{"formula": "monoclinic BiTiBO5", "sg": "No. 15", "xc": "r2SCAN shifted to the HSE06 gap", "refractive index at 589 nm (at 3° from a)": 2.43, "refractive index at 589 nm (along b)": 2.49, "refractive index at 589 nm (nearly perpendicular to the ab plane)": 2.49}